Calculations on NiCoSb (space group P4/nmm) with r²SCAN yield an occupation n_5p per Sb atom of 3.7 and a centre of gravity of the occupied Sb 5p states with respect to the Fermi energy of -4.00 eV. Calculations on spinel Cu2GeO4 with r²SCAN yield an elastic tensor component C11 of 350 GPa, an elastic tensor component C12 of 127 GPa, an elastic tensor component C13 of 74.0 GPa, an elastic tensor component C33 of 69.5 GPa, an elastic tensor component C44 of 44.4 GPa and an elastic tensor component C66 of 68.1 GPa. With r²SCAN, we obtain for BiHf4AsP2 (space group P-6m2) a plasma energy of 2.47 eV, a root-mean-square Fermi velocity of 4.67 ×10⁵ m/s, a ρλ of 41.5 ×10⁻¹⁶ Ω m², a lowest plasma frequency ωp of 1.88 eV, a maximum Drude plasma frequency of 2.72 eV and a ρ0λ along the best axis of 34.9 ×10⁻¹⁶ Ω m². With r2SCAN+rVV10, we obtain for SnHF5 (space group C2/c) an enthalpy of formation of -2.34 eV/atom. Calculations on TbPO4 (space group P21/c) with r²SCAN yield an elastic tensor component C11 of 268 GPa, an elastic tensor component C12 of 73.0 GPa, an elastic tensor component C13 of 95.3 GPa, an elastic tensor component C22 of 258 GPa, an elastic tensor component C23 of 93.9 GPa and an elastic tensor component C33 of 211 GPa. With r²SCAN, we obtain for GaSn2 (space group R-3m) an average atomic basin volume of gallium from Bader analysis of 20.5 Å^3 and an average atomic basin volume of tin from Bader analysis of 26.2 Å^3. With r²SCAN, we obtain for AuCu2Y6 (space group Immm) a D(EF) of 0.81 per eV per atom. Calculations on IrCa7N6 (space group Ibam) with r²SCAN yield a theoretical electronic band gap of 0.49 eV. With r²SCAN, we obtain for HfZr3Pd2 (space group P4mm) an elastic tensor component C11 of 216 GPa, an elastic tensor component C12 of 87.6 GPa, an elastic tensor component C13 of 110 GPa, an elastic tensor component C33 of 158 GPa, an elastic tensor component C44 of 65.4 GPa and an elastic tensor component C66 of 49.5 GPa. With r2SCAN+rVV10, we obtain for TbCe2Cs3S6 (space group C2/m) a dNN(Tb–S) of 2.79 angstrom, a dNN(Ce–S) of 2.87 angstrom and a dNN(Cs–S) of 3.47 angstrom. Calculations on PuSrN2 (space group R-3m) with r²SCAN yield an opposite-spin valence band edge below the VBM of 1.14 eV and a width of the fully spin-polarized energy window above the CBM of 0.44 eV. With r²SCAN, we obtain for AuAg2Sc (space group I-4m2) an avg. Bader charge (Sc) of 1.66 e, an avg. Bader charge (Ag) of -0.33 e and an avg. Bader charge (Au) of -1.00 e. Calculations on SrMgPt2Ga4 (space group Amm2) with r²SCAN yield a maximum ρλ over the transport axes of 22.1 ×10⁻¹⁶ Ω m². With r²SCAN, we obtain for TiTaNb14 (space group Cmmm) a real dielectric function ε1(633 nm) of -3.5 and an imaginary part of the relative permittivity at 633 nm of 16. With r²SCAN, we obtain for PdErP (space group Pnma) an average atomic basin volume of erbium from Bader analysis of 14.5 Å^3, an average atomic basin volume of palladium from Bader analysis of 18.2 Å^3 and an average atomic basin volume of phosphorus from Bader analysis of 19.5 Å^3. With r²SCAN, we obtain for β-MoGe2 (space group I4/mmm) a nearest-neighbour Ge–Ge distance of 2.65 angstrom and a dNN(Mo–Ge) of 2.69 angstrom. With r²SCAN, we obtain for YPt2Ge3 (space group C2/m) an avg. Im ε_inter for λ from 800 to 2500 nm of 36. Calculations on Pt2PdCaO6 (space group Cmmm) with r²SCAN yield a theoretical electronic band gap of 0.65 eV. With r2SCAN+rVV10 shifted to the HSE06 gap, we obtain for Rb2AgSnBr5 (space group Cmc21) a refractive index extrapolated to infinite wavelength of 2.00, a high-frequency relative permittivity of 3.99, an index of refraction n for 589 nm light of 2.09, a Δn(λ → ∞) of 0.061, a birefringence Δn at 589 nm of 0.087 and a Vd of 14. With r2SCAN+rVV10, we obtain for C9H20Cl2O4Ti (space group P-1) an electron density-of-states effective mass of 21 mₑ, an effective DOS Nc (T = 300 K) of 2.3e+21 cm^-3, an energy separation between the two lowest conduction bands of 0.05 eV, an effective mass of holes of 13 mₑ, a valence band DOS mass of 11 mₑ and a valence-band effective DOS at room temperature of 8.7e+20 cm^-3. With r²SCAN, we obtain for La6Zn5Ge (space group Cmmm) a La 5d partial density of states at the Fermi level per eV per La atom of 1.32, a La 4f partial density of states at the Fermi level per eV per La atom of 0.13, a Zn 3d partial density of states at the Fermi level per eV per Zn atom of 0.016, a Ge 4s partial density of states at the Fermi level per eV per Ge atom of 0.032 and a Ge 4p partial density of states at the Fermi level per eV per Ge atom of 0.47. With r2SCAN+rVV10, we obtain for Rb2IF (space group P4/nmm) a Vzz(I) of -1.41 ×10²¹ V/m², a (Vxx − Vyy)/Vzz at the I site of 0.00, a magnitude of the I quadrupole coupling constant of 23.4 MHz, a position of the highest-frequency peak in the iodine NQR spectrum of 7.03 MHz, a Vzz(F) of -0.39 ×10²¹ V/m² and a (Vxx − Vyy)/Vzz at the F site of 0.00. With r2SCAN+rVV10, we obtain for SnBa3I2 (space group C2/m) an enthalpy of formation of -1.45 eV/atom. With r2SCAN with spin–orbit coupling, we obtain for OsTl2Na2O6 (space group C2/m) a SOC-induced valence-band spin splitting of 0.00 meV, a valence-band spin-splitting strength αv of 0.00 eV Å, a conduction band spin-splitting energy of 0.00 meV and a coefficient α of the linear-in-k spin splitting in the conduction band of 0.00 eV Å.